First-principles data

At the r²SCAN-D4//ωB97X-D3(BJ) level, the gas-phase dissociative electron attachment e⁻ + styrene → C8H7⁻ (SMILES [CH]=Cc1ccccc1) + H (remark: not checked against measurements) shows a thermochemical threshold at 0 K of 3.44 eV.
According to ωB97M-V//ωB97X-D3(BJ), the gas-phase ion-pair formation e⁻ + Sn(iPr)(NMe2)2 → Sn(NMe2)2⁻ + iPr⁺ + e⁻ (remark: not checked against measurements) has a thermochemical threshold at 0 K of 7.43 eV.
According to B2GP-PLYP-D3(BJ)//ωB97X-D3(BJ), the gas-phase ion-pair formation e⁻ + Ru(C6H6)(C4H6) → Ru(C6H6)⁻ + 1,3-C4H6⁺ + e⁻ (ligand: butadiene) (remark: not checked against measurements) has a thermochemical threshold at 0 K of 12.23 eV.
At the r²SCAN-D4//ωB97X-D3(BJ) level, the gas-phase dissociative ionization e⁻ + B(OEt)2 → B(OEt) + OEt⁺ (rearranged) + 2 e⁻ (remark: not checked against measurements) shows a thermochemical threshold at 0 K of 10.17 eV.
At the CCSD(T)//ωB97X-D3(BJ) level, the gas-phase DEA reaction TaHF3 + e⁻ → TaHF2 + F⁻ (remark: not checked against measurements; a ground state's spin is unsure) shows a thermochemical threshold at 0 K of 2.64 eV.
At the B2GP-PLYP-D3(BJ)//ωB97X-D3(BJ) level, the gas-phase dissociative electron attachment e⁻ + GaMe2(PH3) → GaMe2⁻ + PH3 (remark: not checked against measurements) shows a thermochemical threshold at 0 K of -0.62 eV.
According to B2GP-PLYP-D3(BJ)//ωB97X-D3(BJ), gas-phase dissociative attachment (e + RhH(PF3)3 → PF3 + RhH(PF3)2⁻) (remark: not checked against measurements) has a thermochemical threshold at 0 K of 0.05 eV.
At the CCSD(T)//ωB97X-D3(BJ) level, the gas-phase DEA reaction VO2(OH) + e⁻ → VO(OH)⁻ + O (remark: not checked against measurements; some of this molecule's thresholds have a large triples correction) shows a thermochemical threshold at 0 K of 4.73 eV.
At the CCSD(T)//ωB97X-D3(BJ) level, the gas-phase ion-pair formation e⁻ + Ge(O)Me2 → Ge(O)Me⁻ + CH3⁺ + e⁻ (remark: not checked against measurements) shows a thermochemical threshold at 0 K of 10.59 eV.
At the r²SCAN-D4//ωB97X-D3(BJ) level, the gas-phase dissociative electron attachment e⁻ + SnF(OH)2 → SnF(OH)⁻ + OH (remark: not checked against measurements) shows a thermochemical threshold at 0 K of 0.93 eV.
At the B2GP-PLYP-D3(BJ)//ωB97X-D3(BJ) level, the gas-phase dissociative ionization e⁻ + ZnMe2(OMe2) → ZnMe2 + Me2O⁺ + 2 e⁻ (remark: not checked against measurements) shows a thermochemical threshold at 0 K of 10.07 eV.
At the r²SCAN-D4//ωB97X-D3(BJ) level, the gas-phase dissociative electron attachment e⁻ + Ir(CNMe) → Ir + CNMe⁻ (as loosely held pieces) (CNMe: methyl isocyanide) (remark: not checked against measurements) shows a thermochemical threshold at 0 K of 3.20 eV.
At the CCSD(T)//ωB97X-D3(BJ) level, the fragmentation of gaseous Ga(SiH3)3 into Ga(SiH3)2 and SiH3⁻ upon electron capture (remark: not checked against measurements) shows a thermochemical threshold at 0 K of 1.46 eV.
At the CCSD(T)//ωB97X-D3(BJ) level, the gas-phase dissociative ionization e⁻ + TeH(OSiMe3) → TeH + OSiMe3⁺ (rearranged) + 2 e⁻ (remark: not checked against measurements) shows a thermochemical threshold at 0 K of 8.73 eV.
At the B2GP-PLYP-D3(BJ)//ωB97X-D3(BJ) level, the gas-phase dissociative ionization e⁻ + CuF(dmap) → Cu(dmap)⁺ + F + 2 e⁻ (dmap: 1-dimethylamino-2-propoxo) (remark: not checked against measurements) shows a thermochemical threshold at 0 K of 11.55 eV.
At the B2GP-PLYP-D3(BJ)//ωB97X-D3(BJ) level, the gas-phase ion-pair formation e⁻ + Ge(dmamp) → Ge⁻ + dmamp⁺ (rearranged) + e⁻ (dmamp: 1-dimethylamino-2-methyl-2-propoxo) (remark: not checked against measurements) shows a thermochemical threshold at 0 K of 7.85 eV.
According to CCSD(T)//ωB97X-D3(BJ), the gas-phase EI fragmentation SbH2F + e⁻ → [SbH2]⁺ + F + 2e⁻ (remark: not checked against measurements) has a thermochemical threshold at 0 K of 12.96 eV.
According to B2GP-PLYP-D3(BJ)//ωB97X-D3(BJ), the reaction Ni(C2H4)(CO)(g) + e⁻ → Ni(C2H4)⁺(g) + CO(g) + 2e⁻ (remark: not checked against measurements) has a thermochemical threshold at 0 K of 10.03 eV.
At the CCSD(T)//ωB97X-D3(BJ) level, the gas-phase ion-pair formation e⁻ + LaMe2(OH) → LaMe(OH)⁺ + CH3⁻ + e⁻ (remark: not checked against measurements) shows a thermochemical threshold at 0 K of 7.65 eV.
At the CCSD(T)//ωB97X-D3(BJ) level, the gas-phase DEA reaction GeH2I + e⁻ → GeHI + H⁻ (remark: not checked against measurements) shows a thermochemical threshold at 0 K of 1.23 eV.
At the CCSD(T)//ωB97X-D3(BJ) level, the gas-phase ion-pair formation e⁻ + SnH2Et2 → SnH2Et⁻ + C2H5⁺ + e⁻ (remark: not checked against measurements) shows a thermochemical threshold at 0 K of 9.09 eV.
According to ωB97M-V//ωB97X-D3(BJ), H⁻ formation from gaseous ZnH(CF3) by electron-induced ion-pair dissociation, leaving Zn(CF3)⁺ (remark: not checked against measurements) has a thermochemical threshold at 0 K of 10.82 eV.
At the CCSD(T)//ωB97X-D3(BJ) level, the gas-phase dissociative electron attachment e⁻ + SiF2(OMe) → SiF(OMe)⁻ + F (remark: not checked against measurements) shows a thermochemical threshold at 0 K of 4.54 eV.
At the PBE0-D3(BJ)//ωB97X-D3(BJ) level, the gas-phase dissociative electron attachment e⁻ + GeF2Br2 → GeF2Br⁻ + Br (remark: not checked against measurements) shows a thermochemical threshold at 0 K of -0.47 eV.
At the ωB97M-V//ωB97X-D3(BJ) level, the gas-phase ion-pair formation e⁻ + RuHCl → RuH⁺ + Cl⁻ + e⁻ (remark: not checked against measurements; a ground state's spin is unsure) shows a thermochemical threshold at 0 K of 8.10 eV.
At the PBE0-D3(BJ)//ωB97X-D3(BJ) level, Br⁻ formation from gaseous CHBrI2 by electron-induced ion-pair dissociation, leaving CHI2⁺ (remark: not checked against measurements) shows a thermochemical threshold at 0 K of 6.99 eV.
At the B2GP-PLYP-D3(BJ)//ωB97X-D3(BJ) level, the gas-phase dissociative ionization e⁻ + Fe(allyl)2 → Fe(allyl) + allyl⁺ + 2 e⁻ (remark: not checked against measurements; a ground state's spin is unsure) shows a thermochemical threshold at 0 K of 11.42 eV.
At the r²SCAN-D4//ωB97X-D3(BJ) level, the gas-phase EI fragmentation SeI3 + e⁻ → [SeI2]⁺ + I + 2e⁻ (remark: not checked against measurements) shows a thermochemical threshold at 0 K of 8.98 eV.
According to PBE0-D3(BJ)//ωB97X-D3(BJ), the gas-phase dissociative electron attachment e⁻ + Mo(EtCp)(CO)2(NO) → Mo(EtCp)(CO)2⁻ + NO (remark: not checked against measurements) has a thermochemical threshold at 0 K of 1.88 eV.
At the ωB97M-V//ωB97X-D3(BJ) level, the gas-phase ion-pair formation e⁻ + Ni(CO)2(thf) → Ni(CO)2⁻ + THF⁺ + e⁻ (thf: tetrahydrofuran) (remark: not checked against measurements; the double hybrid and the other functionals disagree) shows a thermochemical threshold at 0 K of 9.48 eV.
At the PBE0-D3(BJ)//ωB97X-D3(BJ) level, the gas-phase dissociative ionization e⁻ + GeCl3(NMe2) → GeCl2(NMe2) + Cl⁺ + 2 e⁻ (remark: not checked against measurements) shows a thermochemical threshold at 0 K of 16.66 eV.
According to PBE0-D3(BJ)//ωB97X-D3(BJ), the gas-phase DEA reaction NiOI + e⁻ → NiI + O⁻ (remark: not checked against measurements) has a thermochemical threshold at 0 K of 1.85 eV.